First-principles data

r2SCAN+rVV10 predicts that GdIn17As6Se36 [P1, triclinic] has a formation energy per atom of -0.58 eV per atom.
HSE06 gives LuAgSe2 [Pnma] a formation energy per atom of -1.36 eV per atom.
r2SCANh gives Cu14In6Ga7IrO28 [P-3] a formation energy per atom of -1.35 eV per atom.
r2SCAN gives Ge3Se5 [Pmmn] a formation energy per atom of -0.21 eV per atom.